{"compound": "monoclinic HfO2", "space_group": "P21/c", "system": "F on O's site next to interstitial N, charge 0, at a 3-fold site of O, C1 symmetry", "method": "HSE06 at r2SCAN's lattice", "N-O bond distance at the defect site [Å]": 1.477, "average distance between the defect F atom and 3 neighboring Hf atoms [Å]": 2.202}